Relaxed structures from a DFT study of interstitial H near the interface of amorphous La2O3 on amorphous HfO2

They can include metastable forms and reference structures, such as a clean host or a free molecule. Learned potentials proposed many of the starting structures, and made any amorphous part.

A periodic cell (HHf40La36O134, charge -1), relaxed in r2SCAN:
211
Lattice="11 0 0 0 11 0 0 0 24.8596" pbc="T T T"
La 1.933 9.218 0.049
O 4.425 6.17 0.316
Hf 9.604 7.109 0.312
O 8.255 2.191 0.379
La 1.171 4.787 0.499
O 0.516 7.447 0.815
La 7.61 10.555 0.931
O 0.687 10.859 0.886
La 4.386 1.951 1.117
La 7.495 4.36 1.515
O 8.834 8.512 1.451
O 0.291 2.985 1.556
O 5.888 8.568 1.583
O 9.474 5.591 1.663
O 2.845 8.609 2.024
O 5.986 0.581 2.262
O 4.062 3.749 2.478
La 4.049 6.033 2.884
La 0.736 0.768 2.999
O 1.498 5.648 3.01
O 6.383 5.764 3.088
O 3.221 0.822 3.216
La 0.777 7.886 3.234
La 4.532 9.781 3.199
O 9.443 0.166 3.413
La 7.712 7.704 3.427
O 8.105 3.468 3.578
La 10.525 4.191 3.662
La 7.49 1.209 4.063
O 9.783 7.742 4.445
O 6.682 9.499 4.489
O 1.048 9.938 4.455
O 0.958 2.553 4.581
La 3.442 2.807 4.579
O 3.969 8.09 4.869
O 4.171 5.003 5.12
O 5.73 2.296 5.318
La 6.542 4.541 5.361
La 9.834 10.046 5.669
O 7.327 6.705 5.808
O 10.054 4.368 5.893
O 8.44 0.864 6.215
La 2.613 10.597 6.16
La 5.762 8.398 6.464
La 2.759 6.534 6.592
O 0.685 7.535 6.577
La 9.607 6.529 6.677
O 2.791 1.966 6.818
La 0.477 2.697 6.988
O 5.037 10.592 7.012
O 0.52 10.894 7.152
La 6.575 1.281 7.496
O 1.749 4.595 7.728
O 9.113 8.776 7.665
O 3.006 8.857 7.667
O 6.527 3.649 7.816
O 4.453 5.86 8.041
La 3.933 3.521 8.326
La 0.627 8.894 8.515
O 5.844 8.365 8.917
O 9.661 5.928 9.027
La 4.302 10.11 9.302
O 0.327 2.431 9.39
O 4.653 1.439 9.452
O 7.405 0.142 9.574
La 7.692 4.789 9.56
La 7.984 8.767 9.768
La 0.777 5.125 9.968
O 1.913 7.172 9.965
O 2.048 10.389 9.987
La 4.48 6.721 10.129
La 9.648 0.857 10.19
O 2.875 3.865 10.41
O 10.222 9.49 10.42
O 8.566 2.995 10.558
La 2.024 1.516 10.748
O 6.982 6.599 11.097
O 5.825 4.098 11.158
La 6.279 1.769 11.309
O 4.014 8.638 11.625
La 1.391 8.812 11.731
O 8.419 1.009 12.236
O 0.102 1.292 12.225
O 3.867 1.566 12.319
O 10.843 7.017 12.276
O 1.014 4.604 12.419
H 8.427 5.192 12.387
O 4.395 5.905 12.419
O 7.64 9.429 12.384
La 3.251 3.87 12.795
Hf 6.423 5.178 12.764
La 9.571 3.139 12.867
La 8.689 7.544 12.984
O 7.171 3.248 13.326
O 2.045 10.66 13.255
Hf 4.258 7.705 13.386
O 6.039 0.715 13.629
O 2.241 7.474 13.589
O 6.267 7.17 13.717
Hf 8.021 10.832 13.707
Hf 0.771 6.114 13.79
Hf 3.885 0.356 13.972
Hf 0.423 0.53 14.145
O 9.894 9.829 14.153
O 5.273 4.409 14.456
O 4.453 9.443 14.471
O 9.623 1.508 14.6
O 1.391 2.224 14.621
O 10.613 4.509 14.704
Hf 6.305 2.425 14.946
O 2.414 5.005 14.877
O 7.919 5.824 14.868
O 4.209 2 15.032
O 10.318 7.189 14.972
O 7.663 8.974 15.444
O 4.482 7.062 15.516
O 7.511 0.772 15.7
Hf 6.6 7.112 15.765
Hf 1.153 3.668 15.938
O 2.757 10.873 15.933
O 8.096 3.33 16.068
Hf 4.157 4.881 16.109
Hf 9.407 5.368 16.141
Hf 9.731 8.846 16.052
O 0.028 0.028 16.214
Hf 3.992 9.102 16.447
O 5.156 0.037 16.528
Hf 9.321 1.426 16.685
O 5.464 3.021 16.855
O 2.931 3.42 16.866
O 0.415 5.656 16.874
O 8.713 7.164 17.037
Hf 6.862 10.265 17.076
Hf 3.781 1.525 17.167
O 10.705 2.915 17.164
O 5.95 5.563 17.222
O 2.259 8.363 17.185
O 5.799 8.449 17.261
O 8.867 10.419 17.427
O 3.352 6.014 17.634
Hf 1.468 10.329 17.551
O 10.872 8.897 17.725
Hf 7.117 3.65 17.866
O 1.87 1.369 18.057
O 8.768 4.867 18.064
O 7.901 1.802 18.211
Hf 1.433 6.599 18.282
O 3.506 10.294 18.292
O 1.431 4.507 19.01
Hf 4.837 6.243 18.968
O 6.273 10.337 19.016
O 10.126 1.047 19.101
O 4.625 1.698 19.142
Hf 0.591 2.631 19.165
Hf 8.895 6.511 19.192
O 8.472 8.499 19.214
Hf 9.861 10.002 19.314
O 10.858 6.943 19.643
O 0.934 10.292 19.56
O 6.85 6.5 19.659
O 7.034 3.423 19.873
O 4.449 4.555 19.852
Hf 4.484 10.802 19.957
O 2.717 6.644 20.083
O 4.78 7.944 20.074
Hf 6.683 8.619 20.151
O 9.955 3.289 20.323
Hf 8.448 1.86 20.352
Hf 5.256 2.843 20.806
Hf 2.43 4.683 20.833
O 8.501 10.761 20.781
O 1.722 2.608 20.851
O 10.341 9.109 21.24
O 3.16 9.662 21.167
O 9.064 5.868 21.284
O 5.746 9.95 21.421
O 0.642 5.211 21.504
Hf 1.225 9.947 21.473
O 6.715 1.679 21.643
O 4.131 1.067 21.662
Hf 3.615 7.652 21.839
O 7.562 7.953 21.804
Hf 10.814 7.024 21.941
O 3.716 3.501 22.055
Hf 10.123 4.04 22.293
O 6.099 4.247 22.301
O 9.092 2.195 22.426
O 1.536 8.124 22.425
Hf 7.34 5.942 22.479
Hf 8.56 9.582 22.536
O 2.99 5.857 22.581
O 1.083 0.434 22.697
O 5.372 6.703 22.686
Hf 2.451 2.043 22.85
Hf 4.99 10.723 23.129
O 0.647 3.127 23.378
O 8.386 4.403 23.407
O 9.69 8.094 23.361
Hf 7.256 2.576 23.494
Hf 4.481 4.776 23.637
O 10.608 5.757 23.667
O 4.105 8.832 23.654
O 6.7 9.443 23.845
O 9.076 10.742 23.977
O 3.349 0.594 24.128
O 6.053 0.99 24.206
O 3.052 3.437 24.434
O 7.411 6.632 24.433
La 10.46 1.469 24.594
Hf 5.678 7.757 24.647
O 5.847 3.63 24.753

A periodic cell (HHf40La36O134, charge +1), relaxed in r2SCAN:
211
Lattice="11 0 0 0 11 0 0 0 24.8596" pbc="T T T"
La 1.992 9.155 0.101
La 1.239 4.691 0.32
O 4.445 6.154 0.3
O 8.302 2.158 0.352
Hf 9.679 7.109 0.359
O 0.604 7.344 0.864
La 7.637 10.55 0.921
O 0.717 10.811 0.879
La 4.374 1.942 1.101
O 0.324 3.019 1.5
La 7.59 4.345 1.467
O 8.895 8.518 1.467
O 5.923 8.567 1.596
O 9.505 5.63 1.743
O 2.905 8.534 2.066
O 6.013 0.596 2.253
O 3.703 3.802 2.362
La 4.038 6.012 2.849
La 0.742 0.787 2.971
O 3.239 0.831 3.14
O 6.374 5.706 3.053
La 4.562 9.785 3.228
La 0.776 7.96 3.314
O 9.469 0.137 3.408
La 7.697 7.699 3.423
O 8.143 3.45 3.54
La 10.585 4.277 3.677
O 1.567 5.874 3.784
La 7.542 1.215 4.027
O 0.941 2.576 4.547
La 3.426 2.783 4.526
O 9.733 7.824 4.489
O 6.608 9.419 4.518
O 1.088 10.009 4.488
O 4.266 4.93 5.048
O 3.875 8.183 4.979
O 5.736 2.239 5.285
La 6.597 4.499 5.283
La 9.864 10.066 5.675
O 7.311 6.659 5.82
O 9.965 4.364 5.868
O 8.479 0.914 6.221
La 2.658 10.511 6.226
La 2.58 6.411 6.302
La 5.658 8.228 6.535
La 9.579 6.549 6.647
O 0.65 7.644 6.558
O 2.78 1.941 6.768
La 0.406 2.633 6.904
O 5.096 10.472 7.134
O 0.556 10.901 7.191
La 6.562 1.237 7.433
O 1.623 4.563 7.633
O 9.122 8.821 7.651
O 3.05 8.784 7.824
O 6.438 3.591 7.864
O 4.31 5.877 7.861
La 3.905 3.53 8.184
La 0.648 8.896 8.521
O 9.5 5.932 9.002
O 5.887 8.086 9.11
O 0.259 2.48 9.35
La 4.37 10.02 9.395
O 4.497 1.433 9.501
La 7.58 4.752 9.547
O 7.324 0.157 9.6
La 8.025 8.88 9.653
La 0.616 5.022 9.863
La 4.024 6.646 9.963
O 1.737 7.103 9.951
O 2.078 10.382 10.006
La 9.619 0.909 10.233
O 2.846 4.041 10.291
O 10.21 9.55 10.445
La 2.067 1.539 10.551
O 8.45 2.952 10.569
O 5.754 4.137 11.134
La 6.174 1.786 11.288
O 3.926 8.602 11.558
La 1.361 8.805 11.723
O 8.035 5.56 11.972
O 0.007 1.435 12.144
O 7.477 9.273 12.211
O 3.731 1.618 12.288
O 4.42 5.947 12.35
O 10.839 7.038 12.3
O 8.393 0.989 12.424
O 0.932 4.599 12.387
La 3.179 3.912 12.684
La 9.399 3.276 12.839
Hf 6.288 5.087 12.871
La 8.732 7.531 13.006
O 7.041 3.184 13.348
Hf 4.277 7.751 13.342
O 1.852 10.559 13.257
O 5.879 0.677 13.599
O 2.289 7.411 13.554
Hf 7.693 10.639 13.613
O 6.3 7.105 13.714
Hf 0.787 6.111 13.775
Hf 0.22 0.529 13.945
Hf 3.589 0.471 13.982
O 9.734 9.96 14.066
O 1.722 1.94 14.384
O 4.314 9.546 14.381
O 5.188 4.405 14.525
O 10.567 4.622 14.692
O 10.142 2.045 14.83
O 2.309 4.851 14.827
O 7.861 5.576 14.928
Hf 6.223 2.286 14.997
O 10.303 7.288 14.956
O 4.186 2.035 15.078
H 7.745 4.605 15.252
O 7.597 9.008 15.346
O 7.689 0.751 15.542
O 4.471 7.193 15.486
Hf 1.001 3.328 15.592
Hf 6.526 7.109 15.801
O 7.882 3.309 16.004
Hf 9.714 9.001 16.019
O 2.766 10.887 15.977
Hf 3.993 4.718 16.144
O 10.986 10.929 16.119
Hf 9.626 5.617 16.247
Hf 3.985 9.143 16.389
O 5.247 0.181 16.491
Hf 9.37 1.45 16.74
O 2.686 3.295 16.8
O 5.326 3.068 16.945
O 0.448 5.833 16.907
O 8.637 7.274 16.953
Hf 6.868 10.294 17.058
Hf 3.746 1.511 17.217
O 10.74 2.983 17.18
O 5.923 5.579 17.183
O 2.307 8.383 17.218
O 5.805 8.5 17.217
O 8.851 10.411 17.429
Hf 1.454 10.318 17.546
O 3.348 5.981 17.599
O 10.867 8.898 17.695
Hf 7.062 3.717 17.846
O 8.762 4.93 18.001
O 1.837 1.303 18.105
O 7.877 1.836 18.141
Hf 1.477 6.657 18.347
O 3.554 10.333 18.262
Hf 4.828 6.257 18.949
O 10.136 1.039 18.96
O 1.454 4.572 19.03
O 6.304 10.329 19.001
Hf 0.639 2.692 19.11
O 4.62 1.688 19.167
O 8.513 8.468 19.231
Hf 8.896 6.486 19.269
Hf 9.883 9.98 19.321
O 6.85 6.502 19.602
O 0.944 10.235 19.565
O 10.869 6.968 19.684
O 7.067 3.433 19.84
O 4.487 4.56 19.823
Hf 4.511 10.787 19.96
O 2.777 6.654 20.087
O 4.808 7.957 20.07
Hf 6.708 8.612 20.145
Hf 8.469 1.858 20.313
O 9.988 3.269 20.279
O 1.764 2.632 20.823
Hf 5.293 2.845 20.789
Hf 2.46 4.684 20.839
O 8.547 10.769 20.76
O 3.194 9.655 21.18
O 9.077 5.824 21.285
O 10.358 9.11 21.271
O 5.797 9.947 21.421
O 0.67 5.215 21.514
Hf 1.252 9.93 21.483
O 6.753 1.679 21.603
O 4.166 1.055 21.67
O 7.6 7.919 21.787
Hf 3.659 7.645 21.859
O 3.77 3.505 22.024
Hf 10.845 7.025 21.965
Hf 10.142 4.023 22.265
O 6.158 4.234 22.305
O 9.118 2.188 22.381
O 1.566 8.109 22.438
Hf 7.384 5.932 22.533
Hf 8.582 9.563 22.531
O 3.02 5.848 22.593
O 1.109 0.448 22.665
O 5.415 6.68 22.694
Hf 2.514 2.011 22.8
Hf 5.017 10.696 23.134
O 0.676 3.125 23.352
O 8.433 4.374 23.434
O 9.704 8.074 23.387
Hf 7.291 2.55 23.479
Hf 4.539 4.761 23.621
O 10.623 5.738 23.666
O 4.137 8.804 23.663
O 6.727 9.413 23.847
O 9.093 10.737 23.954
O 3.378 0.565 24.127
O 6.085 0.975 24.184
O 3.099 3.381 24.362
O 7.444 6.606 24.477
La 10.508 1.429 24.559
Hf 5.711 7.738 24.672
O 5.876 3.613 24.764

A periodic cell (HHf40La36O134, net moment 1 μB), relaxed in r2SCAN:
211
Lattice="11 0 0 0 11 0 0 0 24.8596" pbc="T T T"
La 1.975 9.144 0.103
O 4.435 6.167 0.292
O 8.288 2.168 0.368
La 1.243 4.682 0.364
Hf 9.662 7.094 0.356
O 0.587 7.331 0.867
O 0.707 10.804 0.874
La 7.633 10.556 0.955
La 4.347 1.947 1.109
O 0.301 3.012 1.499
La 7.555 4.343 1.501
O 8.879 8.509 1.455
O 5.908 8.581 1.585
O 9.477 5.624 1.745
O 2.892 8.517 2.055
O 5.984 0.609 2.253
O 3.621 3.824 2.33
La 4.006 6.027 2.856
La 0.695 0.778 2.969
O 6.329 5.705 3.032
O 3.207 0.83 3.111
La 4.534 9.788 3.218
La 0.737 7.954 3.31
O 9.411 0.138 3.358
La 7.658 7.692 3.412
O 8.106 3.447 3.559
La 10.543 4.267 3.693
O 1.52 5.864 3.768
La 7.492 1.208 4.054
O 0.9 2.564 4.53
La 3.39 2.78 4.509
O 9.696 7.835 4.459
O 6.59 9.443 4.483
O 1.054 10.003 4.461
O 3.864 8.151 4.931
O 4.221 4.921 5.043
O 5.696 2.249 5.28
La 6.547 4.494 5.341
La 9.822 10.045 5.682
O 7.274 6.682 5.756
O 9.931 4.354 5.87
O 8.455 0.909 6.223
La 2.62 10.502 6.21
La 2.536 6.417 6.285
O 0.603 7.66 6.515
La 5.649 8.248 6.51
La 9.536 6.549 6.625
O 2.742 1.925 6.706
La 0.388 2.601 6.901
O 5.057 10.499 7.082
O 0.523 10.859 7.159
La 6.579 1.274 7.486
O 1.586 4.539 7.63
O 9.042 8.811 7.639
O 6.368 3.668 7.822
O 4.218 5.889 7.841
O 3.02 8.739 7.778
La 3.852 3.537 8.146
La 0.617 8.857 8.521
O 9.524 6.015 8.93
O 5.841 8.1 9.027
O 0.434 2.28 9.291
La 4.384 9.981 9.315
O 4.416 1.417 9.468
La 7.773 4.629 9.632
O 7.156 10.969 9.589
La 8.011 8.757 9.687
La 0.528 4.97 9.895
La 3.954 6.657 9.927
O 1.679 7.147 10.015
O 2.086 10.32 9.998
La 9.632 0.947 10.182
O 2.96 4.114 10.322
O 10.187 9.602 10.388
La 2.132 1.46 10.594
O 9.534 3.671 10.704
La 6.08 1.564 11.201
O 6.043 3.9 11.418
O 7.695 6.176 11.61
O 3.956 8.626 11.555
La 1.312 8.883 11.748
O 8.359 1.313 12.131
O 0.149 1.173 12.21
O 4.537 5.935 12.322
O 3.808 1.581 12.352
O 1.049 4.655 12.427
O 10.806 7.083 12.361
O 7.666 9.653 12.399
La 3.285 3.935 12.692
La 9.985 3.182 12.859
Hf 6.461 5.251 12.863
La 8.709 7.774 13.086
Hf 4.277 7.75 13.299
O 2.068 10.615 13.325
O 6.056 0.874 13.631
O 2.283 7.488 13.551
Hf 8.095 0.1 13.655
O 7.556 3.507 13.655
O 6.274 7.271 13.721
Hf 0.791 6.182 13.806
Hf 3.859 0.368 14.009
O 9.903 9.891 14.135
Hf 0.454 0.494 14.179
O 4.471 9.463 14.434
H 7.948 3.865 14.489
O 5.292 4.346 14.484
O 9.623 1.484 14.588
O 1.297 2.279 14.596
O 10.637 4.603 14.734
O 7.952 5.881 14.816
O 2.443 5.029 14.862
Hf 6.217 2.427 15.04
O 10.369 7.276 15.046
O 4.17 2.01 15.082
O 4.486 7.066 15.486
O 7.683 8.998 15.48
O 7.512 0.829 15.713
Hf 6.604 7.158 15.77
O 2.74 10.884 15.931
Hf 1.17 3.71 15.953
O 8.136 3.404 16.115
Hf 4.135 4.938 16.095
Hf 9.75 8.942 16.088
Hf 9.451 5.485 16.18
O 0.019 10.986 16.229
Hf 3.982 9.109 16.418
O 5.151 0.051 16.492
Hf 9.326 1.46 16.713
O 5.505 2.974 16.911
O 2.949 3.447 16.874
O 0.442 5.673 16.898
O 8.706 7.212 17.057
Hf 6.86 10.281 17.061
Hf 3.78 1.531 17.206
O 10.738 2.916 17.162
O 5.965 5.573 17.197
O 2.262 8.377 17.19
O 5.778 8.467 17.241
O 8.856 10.456 17.454
O 3.366 6.045 17.635
Hf 1.478 10.331 17.587
O 10.878 8.918 17.772
Hf 7.148 3.716 17.903
O 1.877 1.375 18.06
O 8.822 4.912 18.086
O 7.929 1.858 18.221
Hf 1.453 6.617 18.319
O 3.525 10.31 18.281
O 1.45 4.522 19.012
Hf 4.854 6.262 18.97
O 6.282 10.336 19.005
O 10.143 1.057 19.089
O 4.632 1.692 19.16
Hf 0.604 2.645 19.172
Hf 8.917 6.534 19.237
O 8.496 8.517 19.235
Hf 9.876 10.019 19.35
O 6.865 6.515 19.629
O 0.956 10.311 19.593
O 10.888 6.957 19.673
O 4.486 4.562 19.832
O 7.07 3.453 19.895
Hf 4.498 10.793 19.968
O 2.746 6.646 20.088
O 4.801 7.955 20.084
Hf 6.704 8.628 20.161
O 9.975 3.294 20.324
Hf 8.467 1.866 20.366
O 1.75 2.609 20.838
Hf 5.287 2.849 20.802
Hf 2.456 4.683 20.832
O 8.523 10.767 20.804
O 3.181 9.653 21.178
O 9.085 5.86 21.298
O 10.363 9.106 21.264
O 5.773 9.957 21.424
O 0.668 5.206 21.511
Hf 1.247 9.936 21.5
O 6.737 1.681 21.636
O 4.153 1.059 21.67
O 7.588 7.938 21.804
Hf 3.643 7.645 21.86
O 3.752 3.506 22.023
Hf 10.844 7.018 21.967
Hf 10.136 4.037 22.293
O 6.134 4.24 22.316
O 9.113 2.192 22.423
O 1.564 8.111 22.449
Hf 7.373 5.938 22.513
O 3.01 5.845 22.589
Hf 8.582 9.563 22.558
O 1.097 0.446 22.686
O 5.401 6.689 22.685
Hf 2.5 2.015 22.815
Hf 5.015 10.707 23.144
O 0.673 3.126 23.367
O 8.413 4.39 23.43
O 9.72 8.079 23.391
Hf 7.274 2.56 23.506
Hf 4.525 4.77 23.626
O 10.629 5.734 23.671
O 4.13 8.814 23.661
O 6.721 9.43 23.848
O 9.086 10.735 23.986
O 3.37 0.573 24.129
O 6.071 0.985 24.204
O 3.09 3.385 24.361
O 7.436 6.62 24.457
La 10.493 1.434 24.57
Hf 5.705 7.748 24.664
O 5.858 3.621 24.776

A periodic cell (HHf40La36O134, net moment 1 μB), relaxed in r2SCAN:
211
Lattice="11 0 0 0 11 0 0 0 24.8596" pbc="T T T"
La 1.992 9.158 0.11
O 4.467 6.159 0.317
O 8.318 2.167 0.362
La 1.251 4.702 0.353
Hf 9.679 7.102 0.365
O 0.605 7.343 0.87
O 0.726 10.821 0.89
La 7.66 10.564 0.956
La 4.372 1.955 1.127
O 0.338 3.02 1.511
La 7.573 4.35 1.505
O 8.902 8.515 1.473
O 5.93 8.577 1.606
O 9.507 5.62 1.746
O 2.904 8.548 2.062
O 6.005 0.611 2.252
O 3.724 3.811 2.383
La 4.035 6.051 2.893
La 0.715 0.791 2.987
O 6.371 5.723 3.063
O 3.225 0.839 3.181
La 4.555 9.799 3.224
La 0.76 7.949 3.324
O 9.426 0.159 3.374
La 7.69 7.708 3.437
O 8.126 3.457 3.563
La 10.572 4.275 3.695
O 1.55 5.851 3.731
La 7.499 1.22 4.064
La 3.402 2.825 4.545
O 9.727 7.823 4.488
O 6.636 9.483 4.498
O 1.045 10.004 4.482
O 0.919 2.568 4.568
O 3.927 8.112 4.888
O 4.249 4.952 5.078
O 5.707 2.281 5.303
La 6.581 4.523 5.334
La 9.824 10.07 5.686
O 7.3 6.704 5.803
O 9.949 4.373 5.877
O 8.443 0.912 6.235
La 2.62 10.613 6.192
La 2.606 6.472 6.366
La 5.668 8.313 6.5
O 0.621 7.613 6.566
La 9.561 6.551 6.677
O 2.748 1.988 6.8
La 0.389 2.685 6.949
O 5.045 10.567 7.049
O 0.512 10.931 7.181
La 6.545 1.279 7.481
O 1.644 4.596 7.651
O 9.105 8.812 7.65
O 2.982 8.875 7.698
O 6.461 3.651 7.848
O 4.328 5.923 7.888
La 3.915 3.567 8.2
La 0.629 8.917 8.506
O 9.572 5.892 9.02
O 5.803 8.288 8.959
La 4.312 10.081 9.331
O 0.236 2.493 9.37
O 4.535 1.465 9.459
O 7.302 0.156 9.626
La 7.646 4.735 9.609
La 7.967 8.837 9.687
La 0.693 5.092 9.908
O 1.847 7.143 9.937
La 4.213 6.671 10.015
O 2.041 10.402 9.997
La 9.618 0.858 10.241
O 2.867 3.981 10.303
O 10.204 9.509 10.437
La 2.045 1.575 10.553
O 8.41 2.851 10.588
O 5.772 4.078 11.178
La 6.2 1.73 11.306
O 3.974 8.607 11.571
La 1.389 8.786 11.708
O 0.052 1.381 12.141
O 8.229 5.278 12.192
O 7.524 9.252 12.236
O 3.742 1.535 12.283
O 10.887 6.998 12.271
O 1.009 4.576 12.395
O 4.401 5.903 12.386
O 8.437 0.942 12.457
La 3.234 3.861 12.711
La 9.389 3.24 12.848
Hf 6.328 5.042 12.881
La 8.734 7.426 12.963
Hf 4.3 7.716 13.341
O 1.864 10.5 13.316
O 7.018 3.099 13.384
O 5.899 0.599 13.633
O 2.307 7.416 13.562
Hf 7.744 10.588 13.636
O 6.315 7.074 13.691
Hf 0.833 6.088 13.761
Hf 0.244 0.518 13.947
Hf 3.604 0.412 13.984
O 9.77 9.96 14.109
O 1.732 1.933 14.396
O 4.344 9.502 14.414
O 5.209 4.391 14.533
O 10.6 4.614 14.695
O 2.346 4.844 14.836
O 10.167 2.021 14.874
Hf 6.205 2.188 15.007
O 7.933 5.694 15.014
O 10.369 7.305 14.958
O 4.184 2.001 15.063
H 7.834 4.181 15.439
O 7.641 8.973 15.377
O 4.499 7.133 15.489
O 7.735 0.74 15.584
Hf 1.021 3.331 15.605
Hf 6.575 7.065 15.773
O 7.859 3.321 15.957
Hf 9.767 8.986 16.037
O 2.813 10.866 16.007
Hf 4.027 4.725 16.144
Hf 9.636 5.675 16.205
O 0.032 10.913 16.162
Hf 4.017 9.094 16.403
O 5.306 0.202 16.505
Hf 9.458 1.387 16.766
O 2.725 3.284 16.804
O 5.361 3.039 16.949
O 0.496 5.791 16.913
O 8.758 7.32 17.052
Hf 6.902 10.26 17.063
Hf 3.776 1.504 17.221
O 10.796 2.937 17.208
O 5.938 5.559 17.213
O 2.333 8.357 17.223
O 5.831 8.474 17.227
O 8.88 10.392 17.465
O 3.375 5.972 17.62
Hf 1.507 10.297 17.576
O 10.916 8.901 17.732
Hf 7.064 3.737 17.898
O 8.764 4.926 17.958
O 1.89 1.285 18.143
O 7.962 1.902 18.124
Hf 1.497 6.63 18.341
O 3.604 10.293 18.281
O 10.176 1.022 18.993
Hf 4.849 6.255 18.965
O 6.344 10.32 19.013
Hf 0.678 2.677 19.129
O 1.49 4.553 19.051
O 4.654 1.679 19.183
Hf 8.932 6.493 19.234
O 8.549 8.47 19.292
Hf 9.926 9.97 19.349
O 6.883 6.498 19.613
O 0.99 10.23 19.596
O 10.894 6.956 19.69
O 4.518 4.551 19.838
O 7.082 3.436 19.861
Hf 4.548 10.78 19.972
O 2.807 6.644 20.105
O 4.834 7.955 20.092
Hf 6.735 8.604 20.167
Hf 8.504 1.857 20.326
O 10.017 3.269 20.288
Hf 5.304 2.835 20.814
O 8.585 10.78 20.785
O 1.792 2.626 20.852
Hf 2.484 4.684 20.86
O 3.229 9.657 21.21
O 9.098 5.831 21.288
O 10.39 9.112 21.293
O 5.832 9.955 21.438
O 0.692 5.216 21.525
Hf 1.286 9.929 21.51
O 6.781 1.682 21.611
O 4.19 1.057 21.686
O 7.61 7.923 21.821
Hf 3.678 7.639 21.875
O 3.791 3.506 22.047
Hf 10.856 7.024 21.97
Hf 10.164 4.029 22.276
O 6.174 4.232 22.32
O 9.141 2.192 22.39
O 1.588 8.102 22.449
Hf 7.404 5.93 22.534
O 3.035 5.845 22.616
Hf 8.599 9.569 22.552
O 1.128 0.448 22.689
O 5.43 6.675 22.705
Hf 2.53 2.015 22.823
Hf 5.036 10.695 23.152
O 0.694 3.131 23.368
O 8.451 4.378 23.435
O 9.724 8.079 23.399
Hf 7.308 2.555 23.494
Hf 4.557 4.767 23.644
O 10.639 5.74 23.673
O 4.156 8.803 23.68
O 6.745 9.421 23.868
O 9.108 10.741 23.977
O 3.395 0.568 24.143
O 6.101 0.982 24.191
O 3.11 3.39 24.383
O 7.461 6.606 24.482
La 10.521 1.44 24.573
Hf 5.731 7.743 24.686
O 5.888 3.612 24.778
